DFT results

| crystal | space group | system | functional | remark | conduction-band effective mass [mₑ] |
|---|---|---|---|---|---|
| CaMg2Bi2 | No. 164 | [0001] axis strained uniaxially by -1.5% | DFT (LDA) | - | 0.28 |
| PZT 50/50 (Pb2ZrTiO6) | No. 123 | under 5 GPa | LAK | doubtful | 0.85 |